Computed values

Within SevenNet-0 (machine-learned potential), NaTlZn2F6 in Pmm2 is found to have a bulk modulus of 64 GPa. Within GGA-PBEsol, Ta4CN in No. 149 ((11-20)-plane biaxial strain: -0.8%) is found to have a density of states within about 0.4 eV of the Fermi level of 0.321 states/eV per atom, an energy relative to the unstrained cell of 2.884 meV/atom and a mean in-plane stress, positive in tension of -4.273 GPa. Within LAK, Hf4Mo2BN in P-3m1 is found to have a density of states within about 0.2 eV of the Fermi level of 0.904 states/eV per atom. AlGaIn4P6 in No. 8 (+3% [100] uniaxial strain) was studied in rVV10, where its hole mass (harmonic mean over directions) equals 0.158 m_e.